PBEsol gives interstitial He at the 1/2⟨110⟩ edge dislocation in Ag (Fm-3m) (slip vector 1/2⟨110⟩ on (111), line sense along ⟨112⟩, one defect per 9.9 Å of dislocation length) a He nearest-neighbour distance in bulk of 2.23 Å and a Löwdin atomic charge on He (bulk) of 0.05 e.